PET-MAD-S 1.6 (machine-learned potential) run on AuNi2InSn4 [P-3m1, #164], +1% biaxial strain in the (11-20) plane finished: cell volume per atom = 20.9 Å^3/atom
rev-vdW-DF2 run on ScTe3 [Cmcm, #63] finished: cell volume per atom = 28.0 Å^3/atom